Q: What does WC give for Zr₃V₃Au₂ in R32?
A: The density of states N(E) averaged over approximately EF ± 0.4 eV is 1.055 states/eV per atom.